Formula; Symmetry; Case; Theory; Remark; Result
gas-phase ion-pair formation e⁻ + Me2CO → CH3C(O)CH2⁺ (rearranged) + H⁻ + e⁻; -; parent molecule: acetone; PBE0-D3(BJ)//ωB97X-D3(BJ); not checked against measurements; thermodynamic energy threshold E_thr at 0 K 10.24 eV
m-TaS₃; -; r2SCAN-relaxed structure, b < a < c; DFT-PBEsol; without dispersion, so weakly bound layers or chains may lie too far apart; product of bulk resistivity and electron mean free path ρ_0λ (constant λ, conductivity averaged over directions) 66.5 ×10⁻¹⁶ Ω m²
Al-doped rutile TiO₂ with 2 Al replacing Ti and 1 O vacancy per 16 formula units; -; coherent (101) epitaxy on MoO₂, most stable of the configurations tested, P1, ideal rutile setting, single-domain state at 0 K, strain held fixed; r2SCAN+rVV10 with PBEsol's Born charges and ε∞; "this method missed its lab check; the rutile cell can't hold a distortion that may lower it; for one orientation of the dopants; seems to include a switch that may be irreversible; the cell is polar, so this may be a frozen ferroelectric's response; undoped rutile TiO2 comes out much too soft"; "effective out-of-plane k value over ±1 MV/cm 152; out-of-plane ΔP at 1 MV/cm (stiffer polarity) 8.47 μC cm⁻²; out-of-plane energy storage density at 1 MV/cm (stiffer polarity) 4.12 J/cm³"
Bi-site Cl in free-standing BiOCl single layer; -; -; hybrid DFT (HSE06); not checked against measurements; E_f(q = 0), Cl₂ gas and solid Bi references 5.69 eV
wurtzite ZnO; P6₃mc, No. 186; Se atom occupying an O lattice site (Se(O)), charge +2, atom: Zn with 4 O at 1.91 to 2.18 Å, 1 Se at 2.61 Å and 2 Zn at 2.72 Å, 2.6 Å from the defect; PBEsol ΔSCF on r2SCAN geometries; such values missed their lab check, which had only other elements; Zn 2p binding energy shift with respect to the pristine bulk 1.26 eV
amorphous Al2O3; -; reaction Al-O + H2O → Al-OH + H-O of one molecule with one Al-O bond, at one 1.83 Å bond picked for a low transition state and for a low product, with the attacked Al bonded to 5 O, and the leaving O to 3 Al at angles of 118° and 148° to the bond; transition-state theory on r2SCAN+rVV10; "not checked against measurements; a learned potential made the glass; other bonds change too; the search is unsure in glasses with a metal; no tunnelling or back reaction"; "log10(k/s⁻¹) at 400 °C, with the molecule already next to the bond 12.3; log10(k/s⁻¹) at 900 °C, with the molecule already next to the bond 12.7"
the head-to-tail 90° domain wall on (011) in polar orthorhombic (Pca21) HfO2; -; a twin that exchanges b and c, by the operation (a,c,-b); DFT (r2SCAN); not checked against measurements; "DW energy 616.3 mJ/m²; areal energy barrier for the whole domain wall to move by one step, oxygen not leaving its cation tetrahedron 134.8 mJ/m²; ΔP across the wall (O staying in its cation tetrahedron) 73.9 μC cm⁻²"
heavily arsenic-doped Si₃Ge (P-4m2) with 4.17% silicon-site substitution (1.5×10²¹ cm⁻³); -; ordered alloy, periodic array of neutral dopants, site beside 2 Si and 2 Ge, at the undoped r2SCAN lattice, site symmetry mm2, no spin-orbit coupling; TASK on r2SCAN geometries; "the same calculation in HSE06 missed its lab check; another form is close in energy, and other methods may prefer it; the sampled k-points may miss some valleys"; "optical mass of the pristine host at the same free-electron density with compensating jellium 0.450 m_0; unscreened plasma frequency of the undoped host with the same number of electrons in a jellium background 2.15 eV"
β-Si₃N₄; -; Ba atom occupying a Si lattice site (Ba(Si)); DD-RSH-CAM; a charge may not be stable; "zero-phonon transition energy for electron capture by the q = -1 defect 3.86 eV; Franck–Condon shift for electron capture at charge -1 1.00 eV; mean phonon energy E_ph for capture of an electron by the -1 charge state 100 meV; lower bound on the Huang–Rhys factor S for electron capture in charge state -1 10.0; classical electron capture barrier for charge state -1 2.04 eV; luminescence band maximum for radiative capture of an electron by the defect with charge -1 2.86 eV"
NH₂ adsorbed on Cl-terminated Si(100)-(2×1) with one Cl per dimer atom; -; adsorbed without dissociation, 0.85/nm²; r2SCAN+rVV10; "at best metastable, as a reacted form is lower in r2SCAN+rVV10; a bond of the surface opens"; "slab deformation energy 2.62 eV; adsorbate contribution to the deformation energy 0.02 eV; adsorbate-slab interaction energy, excluding deformation energies -4.38 eV; E_c^nl contribution to E_ads -0.18 eV; zero-point energy change upon adsorption (ΔZPE) 0.20 eV; highest harmonic wavenumber of the adsorbate 3546 cm^-1"
one Ta atom on a free-standing 1H-MoS₂ monolayer with an S tetravacancy, two adjacent sites vacant in both the top and bottom faces; -; -; r2SCAN+rVV10; "not checked against measurements; leaving the opening costs more"; activation energy for penetration of the sheet from the site where it lands 1.68 eV
the gas-phase dissociative electron attachment e⁻ + WOI → WO⁻ + I; -; -; r2SCAN-D4//ωB97X-D3(BJ); "not checked against measurements; includes a large, rough spin-orbit shift"; thermodynamic energy threshold E_thr at 0 K 2.41 eV